formula & case & functional & remark & result \\
\hline
amorphous In-Ga-Zn-O (In:Ga:Zn = 2:3:1) & O atom (bonded to 1 In and 2 Ga; 3.29 Å from the defect) at interstitial H (charge -1; as a hydroxyl; nearest metals Ga at 2.4 Å, Ga at 2.8 Å, Zn at 2.8 Å, In at 2.9 Å and In at 3.1 Å) & r2SCAN & such values missed their lab check; a learned potential made the glass; it may ionize in a larger cell; metals trap two of the electrons, and in HSE06 such forms are almost never as stable as charge +1; includes a lasting rearrangement of the glass & ¹⁷O quadrupole coupling constant (C_Q) 4.80 MHz; EFG asymmetry parameter η 0.50 \\
amorphous In-Ga-O with In:Ga = 1:5 & O atom (bonded to 1 In and 2 Ga; 3.60 Å from the defect) at interstitial H (charge -1; as H on metal; nearest metals In at 1.7 Å, Ga at 2.3 Å, Ga at 2.7 Å, Ga at 2.9 Å and Ga at 3.0 Å) & r2SCAN & such values missed their lab check; a learned potential made the glass; usually not the lowest form at this charge; includes a lasting rearrangement of the glass & ¹⁷O quadrupole coupling constant (C_Q) 4.83 MHz; EFG asymmetry parameter η 0.77 \\
amorphous In-Ga-O with In:Ga = 2:1 & O atom (bonded to 4 In at 2.15 to 2.32 Å), defect-free quenched configuration #4 & LAK on r2SCAN geometries & such values missed their lab check; a learned potential made the glass & ¹⁷O quadrupole coupling constant (C_Q) -1.61 MHz \\